Computed values

| Formula | System | Theory | Remark | (0/-1) charge transition level above the VBM of monoclinic HfO₂ [eV] |
|---|---|---|---|---|
| O vacancy with added N near the interface of monoclinic HfO₂(001) on amorphous SiO₂ | 0.5 Å into the monoclinic HfO2 from interface 2 | r2SCAN | one site in one model; the same calculation in HSE06 missed its lab check | 1.45 |